compound, symmetry, functional, Debye temperature ΘD from the average sound velocity [K]
Zr2TiAu, "P4/mmm, #123", HSE06 hybrid DFT, 307.4